Computed values

Rb2InScS4 in P-3m1 | PBEsol | C33 93.50 GPa | C44 26.92 GPa | νH 0.265 | polycrystalline P-wave velocity 4.684 km/s | polycrystalline shear wave velocity 2.650 km/s | Debye temperature from elastic wave velocities 303.8 K
Ti3Mo2Al in P4/mmm | PBEsol | C33 222.9 GPa | C44 22.17 GPa | Drude plasma energy ħω_p averaged over directions 5.215 eV | basal-plane Drude plasma energy ħω_p 6.020 eV | Drude plasma energy ħω_p along the c axis 3.016 eV | mean ρ0 × λ over crystal directions 7.734 10⁻¹⁶ Ω m²
TaW5Nb2 in I4/mmm | PBEsol | C33 448.9 GPa | C44 99.99 GPa | νH 0.319 | polycrystalline P-wave velocity 5.068 km/s | polycrystalline shear wave velocity 2.615 km/s | Debye temperature from elastic wave velocities 344.0 K
CsKH2Br4 in I422 | PBEsol | C33 15.56 GPa | C44 4.30 GPa | νH 0.360
TlHBr2 in I4/mcm | PBEsol | C33 18.36 GPa | C44 6.65 GPa | νH 0.326 | polycrystalline P-wave velocity 2.204 km/s | polycrystalline shear wave velocity 1.121 km/s | Debye temperature from elastic wave velocities 125.1 K
Ta5Mo2 in R-3m | PBEsol | C33 355.9 GPa | C44 75.27 GPa | νH 0.359 | polycrystalline P-wave velocity 4.559 km/s | polycrystalline shear wave velocity 2.141 km/s | Debye temperature from elastic wave velocities 279.7 K
BaYPd2P2 in P-3m1 | PBEsol | C33 132.4 GPa | C44 37.39 GPa | Drude plasma energy ħω_p averaged over directions 3.663 eV | basal-plane Drude plasma energy ħω_p 4.465 eV | Drude plasma energy ħω_p along the c axis 0.617 eV | mean ρ0 × λ over crystal directions 25.57 10⁻¹⁶ Ω m²
Y2PtNi in P4/mmm | PBEsol | C33 163.2 GPa | C44 37.34 GPa | Drude plasma energy ħω_p averaged over directions 6.156 eV | basal-plane Drude plasma energy ħω_p 6.199 eV | Drude plasma energy ħω_p along the c axis 6.069 eV | mean ρ0 × λ over crystal directions 8.971 10⁻¹⁶ Ω m²
Hf2Au2CuZnAl2 in P-4m2 | PBEsol | C33 172.1 GPa | C44 40.22 GPa | νH 0.399 | polycrystalline P-wave velocity 3.975 km/s | polycrystalline shear wave velocity 1.628 km/s | Debye temperature from elastic wave velocities 215.7 K
SrFeRhP2 in I-4m2 | HSE06 | C33 113.0 GPa | C44 37.89 GPa | νH 0.253 | polycrystalline P-wave velocity 5.493 km/s | polycrystalline shear wave velocity 3.161 km/s | Debye temperature from elastic wave velocities 404.4 K
Ti2CrH2 in I4/mmm | PBEsol | C33 192.9 GPa | C44 56.01 GPa | νH 0.352 | polycrystalline P-wave velocity 6.783 km/s | polycrystalline shear wave velocity 3.244 km/s | Debye temperature from elastic wave velocities 510.5 K
Ba2Sc2P2C in I4/mmm | r2SCAN | C33 53.40 GPa | C44 17.58 GPa | νH 0.202 | polycrystalline P-wave velocity 4.652 km/s | polycrystalline shear wave velocity 2.841 km/s | Debye temperature from elastic wave velocities 323.7 K
YHfZr2N in P4/mmm | PBEsol | C33 203.8 GPa | C44 75.60 GPa | Drude plasma energy ħω_p averaged over directions 4.210 eV | basal-plane Drude plasma energy ħω_p 4.370 eV | Drude plasma energy ħω_p along the c axis 3.870 eV | mean ρ0 × λ over crystal directions 10.49 10⁻¹⁶ Ω m²
La2Ru2GeSi in P4mm | PBEsol | C33 91.40 GPa | C44 20.08 GPa | νH 0.285 | polycrystalline P-wave velocity 4.164 km/s | polycrystalline shear wave velocity 2.282 km/s | Debye temperature from elastic wave velocities 274.2 K
Fe4ZrSi3 in P4/mmm | PBEsol | C33 376.5 GPa | C44 113.8 GPa | νH 0.280 | polycrystalline P-wave velocity 7.426 km/s | polycrystalline shear wave velocity 4.105 km/s | Debye temperature from elastic wave velocities 604.4 K
LaScNi2Sn2 in P-3m1 | HSE06 | C33 138.7 GPa | C44 48.26 GPa | νH 0.272 | polycrystalline P-wave velocity 4.696 km/s | polycrystalline shear wave velocity 2.627 km/s | Debye temperature from elastic wave velocities 316.1 K
MoPtO4 in I41md | PBEsol | C33 508.4 GPa | C44 66.06 GPa | νH 0.376 | polycrystalline P-wave velocity 5.885 km/s | polycrystalline shear wave velocity 2.621 km/s | Debye temperature from elastic wave velocities 394.5 K
CsCd2BO3Cl2 in R32 | LDA | C33 21.95 GPa | C44 4.17 GPa | maximum zone-centre vibrational frequency of the computational cell 1251 cm-1 | νH 0.368 | polycrystalline P-wave velocity 3.285 km/s | polycrystalline shear wave velocity 1.503 km/s
Hf2ZrNi4Sb4 in I-42m | PBEsol | C33 216.9 GPa | C44 64.27 GPa | νH 0.263 | polycrystalline P-wave velocity 4.882 km/s | polycrystalline shear wave velocity 2.767 km/s | Debye temperature from elastic wave velocities 340.2 K
MgVGe in P4/nmm | HSE06 | C33 212.6 GPa | C44 56.89 GPa | νH 0.252 | polycrystalline P-wave velocity 6.009 km/s | polycrystalline shear wave velocity 3.461 km/s | Debye temperature from elastic wave velocities 449.3 K
Cs2TeCl4I2 in I4/mmm | PBEsol | C33 12.09 GPa | C44 5.85 GPa | maximum zone-centre vibrational frequency of the computational cell 258.3 cm-1 | νH 0.303 | polycrystalline P-wave velocity 2.086 km/s | polycrystalline shear wave velocity 1.110 km/s
HfTiNbN3 in I4mm | PBEsol | C33 552.2 GPa | C44 116.0 GPa | νH 0.262 | polycrystalline P-wave velocity 7.269 km/s | polycrystalline shear wave velocity 4.129 km/s | Debye temperature from elastic wave velocities 623.5 K
NbNiAs in P-62m | PBEsol | C33 253.9 GPa | C44 96.30 GPa | νH 0.336 | polycrystalline P-wave velocity 5.835 km/s | polycrystalline shear wave velocity 2.900 km/s | Debye temperature from elastic wave velocities 402.8 K
Pd3InSnSe2 in R-3m | PBEsol | C33 171.2 GPa | C44 16.93 GPa | νH 0.383 | polycrystalline P-wave velocity 3.526 km/s | polycrystalline shear wave velocity 1.535 km/s | Debye temperature from elastic wave velocities 192.6 K
TiPt2O6 in P-31m | PBEsol | C33 223.2 GPa | C44 151.6 GPa | νH 0.296 | polycrystalline P-wave velocity 6.308 km/s | polycrystalline shear wave velocity 3.394 km/s | Debye temperature from elastic wave velocities 515.8 K
RhAgCu4 in P4/mmm | PBEsol | C33 175.9 GPa | C44 99.46 GPa | Drude plasma energy ħω_p averaged over directions 5.522 eV | basal-plane Drude plasma energy ħω_p 5.976 eV | Drude plasma energy ħω_p along the c axis 4.479 eV | mean ρ0 × λ over crystal directions 8.746 10⁻¹⁶ Ω m²
MgYSc2O in P4/mmm | PBEsol | C33 170.0 GPa | C44 60.99 GPa | Drude plasma energy ħω_p averaged over directions 2.954 eV | basal-plane Drude plasma energy ħω_p 2.874 eV | Drude plasma energy ħω_p along the c axis 3.107 eV | mean ρ0 × λ over crystal directions 19.13 10⁻¹⁶ Ω m²
ordered Hf0.5Zr1.5P in I4mm | PBEsol | C33 300.5 GPa | C44 67.71 GPa | νH 0.304 | polycrystalline P-wave velocity 5.451 km/s | polycrystalline shear wave velocity 2.891 km/s | Debye temperature from elastic wave velocities 368.9 K
ordered Cd0.8Hg0.2Te in R3m | PBEsol | C33 67.73 GPa | C44 12.22 GPa | νH 0.347 | polycrystalline P-wave velocity 3.106 km/s | polycrystalline shear wave velocity 1.503 km/s | Debye temperature from elastic wave velocities 154.9 K
SrCuSn in P4/nmm | PBEsol | C33 70.96 GPa | C44 17.56 GPa | Drude plasma energy ħω_p averaged over directions 3.943 eV | basal-plane Drude plasma energy ħω_p 4.695 eV | Drude plasma energy ħω_p along the c axis 1.601 eV | mean ρ0 × λ over crystal directions 17.86 10⁻¹⁶ Ω m²
Cs3K2AgSb2 in R-3m | PBEsol | C33 38.50 GPa | C44 5.12 GPa | νH 0.274 | polycrystalline P-wave velocity 2.477 km/s | polycrystalline shear wave velocity 1.381 km/s | Debye temperature from elastic wave velocities 133.8 K
CaPt3Al2 in P6/mmm | PBEsol | C33 295.7 GPa | C44 70.59 GPa | maximum zone-centre vibrational frequency of the computational cell 399.7 cm-1 | νH 0.268 | polycrystalline P-wave velocity 4.864 km/s | polycrystalline shear wave velocity 2.737 km/s